Calculated properties

## BH2/Ir(111) with 1.9 acac nm⁻² preadsorbed, 1.61 nm² cell, acac: acetylacetonate
rev-vdW-DF2 results
shortest bond from adsorbate B to surface Ir: 2.05 Å
shortest bond from adsorbate H to surface Ir: 1.82 Å
longest B-H bond length within the adsorbate: 1.35 Å